First-principles data

[r2SCAN+rVV10] m-Hf0.5Zr0.5O2 (100) slab in vacuum (P21/c, 6 cation layers), Hf and Zr in alternate planes, with 1 × (O replaced by 2 F) on each face per 27 Å² cell (remark: not checked against measurements): mean bond distance from O to its 4 nearest-neighbor cations at the surface where the vacuum level is higher = 2.22 Å, average partial charge (Bader) of O with cation coordination number 4 at the higher-vacuum-level termination = -1.37 e
[r2SCAN+rVV10] slab model of the orthorhombic Pca21 HfO2 (111) surface (free-standing, 8 cation layers), polar axis c, with 1 × (F⁻ added on the positive face and O replaced by F on the negative face) per 45 Å² cell (remark: not checked against measurements): mean cation–O bond length for 4-coordinate O on the positively polarized surface = 2.17 Å, average net atomic charge (Bader) of oxygen with 4 cation neighbors at the polarization's positive face = -1.35 e